formula & symmetry & system & method & result \\
\hline
AcGaF₆ & R-3m & at 8 GPa & HSE06+BSE & binding energy of the lowest direct exciton 1.221 eV; refractive index at 589 nm with excitons 1.647 \\
La3RuZn2 & P4/mmm & - & BEEF-vdW & formation energy -0.3 eV per atom \\